With r²SCAN+U, we obtain for NiGaF6 in R-3 an elastic stiffness C11 of 93.7 GPa, an elastic stiffness C12 of -12.6 GPa, an elastic stiffness C13 of 40.6 GPa, an elastic stiffness C33 of 140 GPa, an elastic stiffness C44 of 71.6 GPa and an elastic stiffness C14 of -31.6 GPa. Calculations on HfZrP in Pnma with r2SCAN yield a small-sphere absorption in water over the 400–700 nm range of 14 μm²/μm³ and a small-sphere absorption in water over the 700–1350 nm range of 4.9 μm²/μm³. With r2SCAN, we obtain for Zr2CTe in P63/mmc a rigidity modulus of 96.3 GPa, an E of 236 GPa, a Poisson ratio of 0.22, a density of 7.33 g/cm3, a bulk modulus of elasticity of 142 GPa and an elastic anisotropy index Aᵁ of 0.07. Calculations on La4PdS7 in C2/m with r2SCAN yield a CIELAB lightness L* of 56, a redness (a*) of 1, a b* of -6 and a CIELAB chroma of 6.